Calculated properties

When TiNbGaC (space group P-6m2, No. 187) is calculated with rMS-RPBEl, the average DOS within approximately ±0.2 eV of the Fermi level is 0.303 states/eV per atom.
We ran GGA-PBEsol on MgCd3Se3S (space group R3m) and found that its cell volume per atom is 26.8 Å^3/atom.
When wurtzite BeS (space group P63mc) (+1.5% biaxial strain in the (11-20) plane) is calculated with SCAN0, the theoretical energy gap is 5.51 eV. When unstrained BeS (F-43m) is measured, the band gap is 5.5 eV.
When Rb2TlInO4 (space group P2/m, No. 10) (+1% biaxial strain parallel to (010)) is calculated with GGA-PBEsol, the elastic strain energy is 1.479 meV atom⁻¹ and the mean in-plane stress σ∥ (positive = tensile) is 1.464 GPa.
We ran r²SCAN on PbPtS2Se2 (space group Imm2) and found that its average DOS within approximately ±0.4 eV of the Fermi level is 0.133 states/eV per atom.
When BaB2PbO6 (space group R-3) is calculated with GGA-PBEsol, the electron effective mass m* is 0.83 m0.
When MgCd3SeTe3 (space group P3m1, No. 156) is calculated with r²SCAN, the electron effective mass m* is 0.14 m0.
We ran GGA-PBEsol on CsCuSe (space group Cmcm) (+2.4% uniaxial strain along [100]) and found that its elastic strain energy is 1.126 meV atom⁻¹ and its axial stress under uniaxial loading (tensile positive) is 0.430 GPa.
When InZrAg (space group P63/mmc, No. 194) (cell parameters taken from MgZrAg) is calculated with GGA-PBEsol, the average DOS within approximately ±0.2 eV of the Fermi level is 0.723 states/eV per atom, the directionally averaged bare plasma frequency is 4.858 eV, the intraband plasma energy for polarisation parallel to the basal plane is 3.012 eV, the Drude plasma frequency for light polarized along c is 7.256 eV, the direction-averaged resistivity scaling figure of merit (ρ0λ) is 10.60 10⁻¹⁶ Ω m² and the basal-plane resistivity scaling figure of merit (ρ0λ) is 23.24 10⁻¹⁶ Ω m².
We ran GGA-PBEsol on Y2ScAg3 (space group P4/mmm, No. 123) and found that its average DOS within approximately ±0.2 eV of the Fermi level is 0.704 states/eV per atom, its polycrystalline shear modulus in the Voigt-Reuss-Hill approximation is 32.34 GPa, its Young's modulus (Voigt–Reuss–Hill average) is 85.55 GPa, its elastic stiffness c11 is 111.2 GPa, its elastic stiffness c12 is 62.12 GPa and its elastic stiffness c13 is 66.40 GPa.
We ran PET-OMat-S (machine-learned potential) on FeAsO4 (ferric arsenate) (space group I41md, No. 109) and found that its lowest ω_opt(Γ) (< 0 if imaginary) is 111.2 cm^-1.
We ran TASK on Sc2InAlN4 (space group P3m1, No. 156) and found that its theoretical energy gap is 2.85 eV.